First-principles data

Calculations on an O atom (neighbours Ga at 1.84 Å (which has 3 O), Ga at 1.94 Å (5 O), Ga at 2.04 Å (5 O); 3.88 Å from the defect) at an O vacancy holding one H (charge 0; as H on metal; the missing O was bonded to 3 In and 1 Ga; nearest metals Ga at 1.8 Å, In at 2.2 Å, In at 2.4 Å, In at 2.8 Å and Ga at 3.0 Å) in amorphous In-Ga oxide (In:Ga = 1:2) with HSE06 on r2SCAN geometries (remark: not checked against measurements; a learned potential made the glass; this form is never the stable one in HSE06) yield a ¹⁷O isotropic hyperfine coupling constant of -64.0 MHz, a ¹⁷O hyperfine principal value (smallest in magnitude) of -47.0 MHz, a principal ¹⁷O HFCC (middle in magnitude) of -48.0 MHz and a largest-magnitude principal value of the ¹⁷O hyperfine tensor of -97.0 MHz.
With LAK on r2SCAN geometries, we obtain for an O atom (neighbours Ga at 1.86 Å (which has 4 O), In at 2.14 Å (4 O), In at 2.14 Å (5 O); 2.61 Å from the defect) at an O vacancy (charge +1; the missing O was bonded to 2 In, 1 Ga and 1 Zn; nearest metals Ga at 1.9 Å, Zn at 2.0 Å, In at 2.2 Å, In at 2.3 Å and Ga at 3.7 Å) in a-InGaZnO4 model prepared by cooling at 270 K/ps (remark: not checked against measurements; a learned potential made the glass; it may ionize in a larger cell; this form is never the stable one in HSE06) a ¹⁷O isotropic hyperfine coupling constant of -123 MHz, a ¹⁷O hyperfine principal value (smallest in magnitude) of -118 MHz, a principal ¹⁷O HFCC (middle in magnitude) of -119 MHz and a largest-magnitude principal value of the ¹⁷O hyperfine tensor of -132 MHz.